Computed values

gas-phase dissociation Ru(CO)4(py) → Ru(CO)3(py) + CO, py: pyridine by B2GP-PLYP-D3(BJ)//ωB97X-D3(BJ) (remark: not checked against measurements) -> bond dissociation energy D_0 1.16 eV
gas-phase dissociation YH(NMe2)2 → Y(NMe2)2 + H by ωB97M-V//ωB97X-D3(BJ) (remark: not checked against measurements) -> bond dissociation energy D_0 3.16 eV
the gas-phase dissociation As(NHMe)3 → As(NHMe)2 + NHMe by PBE0-D3(BJ)//ωB97X-D3(BJ) (remark: not checked against measurements) -> bond dissociation energy D_0 2.63 eV
gas-phase dissociation Ti(OMe)4(AsH3) → Ti(OMe)4 + AsH3 by ωB97M-V//ωB97X-D3(BJ) (remark: not checked against measurements) -> bond dissociation energy D_0 0.12 eV
gas-phase dissociation CuCp(C2H4) → Cu(C2H4) + Cp by CCSD(T)//ωB97X-D3(BJ) (remark: not checked against measurements) -> bond dissociation energy D_0 4.29 eV
the gas-phase dissociation NbF5(PH3) → NbF5 + PH3 by CCSD(T)//ωB97X-D3(BJ) (remark: not checked against measurements) -> bond dissociation energy D_0 0.52 eV
gas-phase dissociation Ru(vtms)(CO)4 → Ru(vtms)(CO)3 + CO, vtms: vinyltrimethylsilane by PBE0-D3(BJ)//ωB97X-D3(BJ) (remark: not checked against measurements) -> bond dissociation energy D_0 1.36 eV
removal of OAc from gaseous Cr(OAc)3 to leave Cr(OAc)2 by PBE0-D3(BJ)//ωB97X-D3(BJ) (remark: not checked against measurements) -> bond dissociation energy D_0 3.36 eV
gas-phase dissociation TeMe(NHtBu) → Te(NHtBu) + CH3 by CCSD(T)//ωB97X-D3(BJ) (remark: not checked against measurements) -> bond dissociation energy D_0 2.15 eV
removal of N2 from gaseous Fe(CO)3(N2) to leave Fe(CO)3 by CCSD(T)//ωB97X-D3(BJ) (remark: not checked against measurements; some of this molecule's thresholds have a large triples correction; spin-contaminated) -> bond dissociation energy D_0 0.80 eV
cleavage of the MoF4(NiPr2)–F bond in gas-phase MoF5(NiPr2) by ωB97M-V//ωB97X-D3(BJ) (remark: not checked against measurements) -> bond dissociation energy D_0 3.16 eV
gas-phase dissociation NbPhF4 → NbPhF3 + F by r2SCAN-D4//ωB97X-D3(BJ) (remark: not checked against measurements) -> bond dissociation energy D_0 5.56 eV